formula, system, functional, remark, thermodynamic charge-state transition energy (+2/+1) measured from the valence band top of amorphous InGaZn4O7 [eV]
tungsten on the zinc site with added hydrogen near the interface of a-HfO2 on a-InGaZn4O7, 0.3 Å into the a-HfO2 from interface 1, TASK, one site in one model; one charge is only metastable; the glass itself may hold the carrier; includes a wider rearrangement of the stack; its depth differs with its charge; the same calculation in HSE06 missed its lab check, 2.49
indium interstitial near the heterointerface of an amorphous Al2O3 film on amorphous InGaZn4O7, "4.5 Å into the amorphous Al2O3 from interface 2, bonded to 6 O at charge +3, bonded to 1 Al + 1 O at charge +1", HISS, one site in one model; a metastable level in HSE06; the same calculation in HSE06 missed its lab check, 3.18